formula  method  remark  nearest Zr neighbor distance in the transition-state geometry of the most favorable hop [Å]  saddle-point height over the outermost atom of the clean surface, lowest-energy hopping path [Å]  q_Bader(TS), lowest-barrier hop [e]  absolute Hirshfeld spin moment of the adatom at the saddle point of the easiest hop [Bohr magnetons]
isolated H adatom on the bare ZrN(100) surface  r2SCAN+rVV10  the program warned about an electronic state  2.13  1.61  -0.63  0.00